{"formula": "Ba6 Hf5 N1 O17 Ta1", "sg": "Pmmm", "xc": "r2SCAN meta-GGA", "density [g/cm³]": 8.37, "energy above competing phases [meV/atom]": 9, "cohesive energy [eV/atom]": 6.98}
{"formula": "O6 Sn2 Zr1", "sg": "Pca2_1", "xc": "r2SCAN meta-GGA", "energy of formation [eV per atom]": -2.5}